| Formula | Space group | System | Theory | Result |
|---|---|---|---|---|
| hexagonal AlB₂ | P6/mmm | - | SCAN+rVV10 | N(E) within ~0.2 eV of E_F 0.119 states/eV per atom |
| Ta4Ga2N | Pbam | (100) surface, 3.6 Å film | HSE12s | N(E) within ~0.2 eV of E_F 0.888 states/eV per atom |
| NbNi2Te2Se | P21/m | sheet, 2 layers | HSE06+D3(BJ) | N(E) within ~0.2 eV of E_F 0.206 states/eV per atom |
| tetragonal Al₂CrMn | P4mm | - | HSEsol | N(E) within ~0.2 eV of E_F 0.276 states/eV per atom; Fermi velocity averaged over the Fermi surface 3.803 10⁵ m/s |
| Sc5As4Se | I4/m | (110) surface, 18.1 Å film | DFT-LDA | N(E) within ~0.2 eV of E_F 0.252 states/eV per atom |
| rhombohedral BiLaTeY | R3m | - | OFR2 | N(E) within ~0.2 eV of E_F 0.465 states/eV per atom; Fermi velocity averaged over the Fermi surface 5.758 10⁵ m/s |
| orthorhombic RuTi₂ | Cmcm | (010) slab, thickness t = 6.6 Å | vdW-DF-cx | N(E) within ~0.2 eV of E_F 1.475 states/eV per atom |
| cubic GaMnRuTa | F-43m | - | OFR2 | N(E) within ~0.2 eV of E_F 0.789 states/eV per atom; Fermi velocity averaged over the Fermi surface 2.058 10⁵ m/s; degree of spin polarisation around E_F -87.65 %; largest local spin magnetic moment μ_spin 1.004 μ_B |
| tetragonal AuNb₈ | I4/mmm | (110) slab, thickness t = 6.8 Å | r2SCAN meta-GGA | N(E) within ~0.2 eV of E_F 1.210 states/eV per atom |
| cubic Rh₃Ru | Pm-3m | (311) slab, thickness t = 9.1 Å | mBEEF | N(E) within ~0.2 eV of E_F 1.459 states/eV per atom |
| tetragonal S₄SnY₅ | I4/m | - | r2SCAN+D3(BJ)-ATM | N(E) within ~0.2 eV of E_F 0.388 states/eV per atom |
| monoclinic InZr₂ | C2/m | (001) slab, thickness t = 13.8 Å | HSE06 hybrid DFT | N(E) within ~0.2 eV of E_F 0.685 states/eV per atom |